rock-salt MgO, H$_{i}$-H$_{i}$ complex, charge +1, spin 1/2, about D2h symmetry, nucleus: Mg with 6 O at 2.06 to 2.14 Å and 1 H at 2.31 Å, 2.14 Å from the atom with the most spin, mean of 4 alike / DD-PBE0 on HSE06 geometries (remark: this charge is never the stable one; the isotropic part lacks core polarization) / isotropic ²⁵Mg hyperfine coupling a 0.99 MHz / axial ²⁵Mg hyperfine coupling b (A∥ = a + 2b) -0.15 MHz
bixbyite In2O3 (Ia-3), Mg on In's site, charge +1, spin 1, on the In site with 6 O at a mean 2.19 Å, about C1 symmetry, nucleus: Mg with 6 O at 2.06 to 2.20 Å, part of the defect, 2.2 Å from the atom with the most spin / DD-PBE0 on HSE06 geometries (remark: a lower, rearranged state exists; the isotropic part lacks core polarization) / isotropic ²⁵Mg hyperfine coupling a 3.20 MHz / axial ²⁵Mg hyperfine coupling b (A∥ = a + 2b) 0.09 MHz
beta-Si3N4 (P63/m), Mg on Si's site next to a vacancy of N, charge 0, spin 1/2, on the N site with 3 Si at a mean 1.73 Å, about Cs symmetry, nucleus: Mg with 3 N at 1.93 to 1.94 Å, part of the defect, 3.2 Å from the atom with the most spin / PBEsol on HSE06 geometries (remark: this charge is never the stable one; the isotropic part lacks core polarization) / isotropic ²⁵Mg hyperfine coupling a -9.52 MHz / axial ²⁵Mg hyperfine coupling b (A∥ = a + 2b) -1.40 MHz
4H-SiC (P63mc), Mg on Si's site, 4H polytype, charge 0, spin 1, on the quasi-cubic site of Si, about Cs symmetry, nucleus: Mg with 4 C at 2.06 to 2.15 Å, part of the defect, 2.15 Å from the atom with the most spin / DFT-HSE06 (remark: the isotropic part lacks core polarization) / isotropic ²⁵Mg hyperfine coupling a 9.50 MHz / axial ²⁵Mg hyperfine coupling b (A∥ = a + 2b) 1.77 MHz
low quartz (SiO$_2$), N$_{O}$-Mg$_{Si}$ complex, charge -1, spin 1, about C1 symmetry, nucleus: Mg with 3 O at 1.84 to 1.86 Å and 1 N at 2.12 Å, part of the defect, 2.12 Å from the atom with the most spin / DFT-HSE06 (remark: the isotropic part lacks core polarization) / isotropic ²⁵Mg hyperfine coupling a 1.42 MHz / axial ²⁵Mg hyperfine coupling b (A∥ = a + 2b) -0.40 MHz
monoclinic InGaZnO$_4$ (indium gallium zinc oxide) (P2/m), O$_{i}$-Mg$_{Zn}$ complex, Ga and Zn ordered in rows, charge +1, spin 1/2, about Cs symmetry, nucleus: Mg with 6 O at 1.97 to 2.13 Å, part of the defect, 2.12 Å from the atom with the most spin / r2SCAN on HSE06 geometries (remark: the isotropic part lacks core polarization) / isotropic ²⁵Mg hyperfine coupling a 2.32 MHz / axial ²⁵Mg hyperfine coupling b (A∥ = a + 2b) -0.22 MHz
baddeleyite-type HfO$_2$, Va$_{O}$-Mg$_{Hf}$ complex, charge +1, spin 1/2, on the O site with 3 Hf at a mean 2.08 Å, about C1 symmetry, nucleus: Mg with 6 O at 2.07 to 2.18 Å, part of the defect, 2.18 Å from the atom with the most spin / r2SCAN on HSE06 geometries (remark: this charge is never the stable one; the isotropic part lacks core polarization) / isotropic ²⁵Mg hyperfine coupling a 2.40 MHz / axial ²⁵Mg hyperfine coupling b (A∥ = a + 2b) -0.27 MHz
wurtzite GaN, Va$_{N}$-Mg$_{Ga}$ complex, charge +1, spin 1/2, about Cs symmetry, nucleus: Mg with 3 N at 1.99 to 2.01 Å, part of the defect, 3.44 Å from the atom with the most spin / DFT-HSE06 (remark: this charge is never the stable one; the isotropic part lacks core polarization) / isotropic ²⁵Mg hyperfine coupling a -4.69 MHz / axial ²⁵Mg hyperfine coupling b (A∥ = a + 2b) -1.39 MHz
monoclinic ZrO2 (P21/c), Mg on Zr's site, charge -1, spin 1/2, about C1 symmetry, nucleus: Mg with 6 O at 2.02 to 2.23 Å, part of the defect, 2.18 Å from the atom with the most spin / DFT-HSE06 (remark: this charge is never the stable one; the isotropic part lacks core polarization) / isotropic ²⁵Mg hyperfine coupling a 1.99 MHz / axial ²⁵Mg hyperfine coupling b (A∥ = a + 2b) -0.25 MHz
alpha-Al$_2$O$_3$, Va$_{O}$-Mg$_{Al}$ complex, charge 0, spin 1/2, about C1 symmetry, nucleus: Mg with 5 O at 1.94 to 2.08 Å, part of the defect, 3.28 Å from the atom with the most spin / DD-PBE0 on HSE06 geometries (remark: the isotropic part lacks core polarization) / isotropic ²⁵Mg hyperfine coupling a -21.3 MHz / axial ²⁵Mg hyperfine coupling b (A∥ = a + 2b) -2.17 MHz
cubic C (Fd$\bar{3}$m), point defect Mg$_{C}$, charge -1, spin 1/2, about C3v symmetry, nucleus: Mg with 12 C at 1.83 to 2.57 Å, part of the defect, 1.88 Å from the atom with the most spin / DFT-HSE06 (remark: the isotropic part lacks core polarization) / isotropic ²⁵Mg hyperfine coupling a 10.1 MHz / axial ²⁵Mg hyperfine coupling b (A∥ = a + 2b) -7.23 MHz
β-Ga$_2$O$_3$, point defect Mg$_{Ga}$, charge +1, spin 1, on the Ga site with 6 O at a mean 2.00 Å, about C1 symmetry, nucleus: Mg with 6 O at 1.99 to 2.15 Å, part of the defect, 2.15 Å from the atom with the most spin / r2SCAN on HSE06 geometries (remark: the isotropic part lacks core polarization) / isotropic ²⁵Mg hyperfine coupling a 1.60 MHz / axial ²⁵Mg hyperfine coupling b (A∥ = a + 2b) 0.08 MHz